[harmonic transition-state theory on rev-vdW-DF2] step in which adsorbed Cu(dmap)2 gives adsorbed Cu(CH₃N(CH₃)CH₂CH(CH₂)O)(dmap) and adsorbed H on Al-terminated θ-CuAl₂(001) precovered by 5.5 C₂H₅ per square nanometre, 1.83 nm² cell, dmap: 1-dimethylamino-2-propoxide (remark: this method missed its lab check on clean surfaces' barriers; the surface itself rearranges; the layer rearranges into a higher form than its reference, and a lower one may exist; may be too fast, as any rise to the separated fragments isn't counted): log10 of the reaction probability per collision from the gas (300 °C, if the layer doesn't block it) = -11.8
[r²SCAN+rVV10] slab model of the tetragonal HfO₂ (112) surface (P42/nmc, free-standing, 8 cation layers), NH₃ adsorbed on both surfaces at 1 per 36 Å² each, indexed to lattice parameters 3.6, 3.6 and 5.2 Å (remark: not checked against measurements; it may have no barrier to the lower form; sensitive to the arrangement of H; only metastable): change from the bulk in the spacing between cation layers 7 and 8 (counted from the face with the higher vacuum level) = -8.5 %
[DFT (PBEsol)] perovskite (BaTiO₃)_8 containing 1 Ba-site La and 1 Ti-site Sc, 1 SQS cell, unstressed, sp. gr. R3m, a_pc ≤ b_pc ≤ c_pc (remark: the same calculation in r2SCAN+rVV10 missed its lab check; the cell is polar, so this may be a frozen ferroelectric's response): soft-mode frequency along a = 68 cm-1, soft-mode frequency along b = 68 cm-1, soft-mode frequency along c = 68 cm-1, soft-mode share of the ionic permittivity along a = 0.15, soft-mode share of the ionic permittivity along b = 0.15, soft-mode share of the ionic permittivity along c = 0.15
[r²SCAN on r²SCAN+rVV10 geometries] hydroxylated β-Ga2O3(010), with 5.8 terminal OH and 5.8 bridging OH per nm², adsorbed product of the step O-H* + ZrCp(NMe2)3 → O-Zr(C5H5)(NMe2)2* + HNMe2, coverage 0.73 per nm² (remark: the product may have lower forms): shift of the vacuum level by the adsorbate (relative to the adsorbate-free surface) = -0.45 eV
[r²SCAN+rVV10//rev-vdW-DF2] reaction NiO(tmeda)* → NiO* + tmeda* on Ni(111), tmeda: tetramethylethylenediamine (remark: the same calculation in rev-vdW-DF2 missed its lab check; the saddle has no imaginary mode on a rigid slab; DFT didn't follow the whole path): activation barrier from the adsorbed reactant = 1.59 eV
[DFT (r2SCAN)] zinc blende SeZn, lead replacing zinc (Pb_Zn), total spin moment of 1 μB in the +1 charge state and 0 μB in the 0 charge state (remark: such barriers missed their lab check, and real ones can be far lower): Marcus capture barrier (electron capture at charge +1) = 1.00 eV, classical capture barrier from the configuration-coordinate curves (hole capture at charge 0) = 0.11 eV, Marcus capture barrier (hole capture at charge 0) = 0.08 eV
[HSE06 on r²SCAN geometries] Fd-3m diamond doped to a level of 1.4×10²¹/cm³ by replacing 0.781% of its C with Ge, periodically repeated neutral dopants, lattice constants fixed at the undoped r2SCAN values, no SOC (remark: not checked against measurements): band velocity relative to the undoped band's (corrected for the array's band folding, conduction band, at the level that one electron per dopant would reach) = 1, spectral weight kept by the unfolded band (conduction band, at the level that one electron per dopant would reach) = 90 %, share of the band on Ge (conduction band, at the level that one electron per dopant would reach) = 1.6 %, share of the band on the replaced atom before doping (conduction band, at the level that one electron per dopant would reach) = 0.8 %
[r²SCAN on HSE06 geometries] α-Al₂O₃ in R-3c, cobalt interstitial (Coᵢ), charge +1, spin 1, about S6 symmetry, nucleus: O with 4 Al at 1.85 to 1.98 Å, 4.64 Å from the atom with the most spin, mean of 6 alike (remark: in a test radical the isotropic part was over 25% off the all-electron value): isotropic ¹⁷O hyperfine coupling a = -0.84 MHz, axial ¹⁷O hyperfine coupling b (A∥ = a + 2b) = -0.19 MHz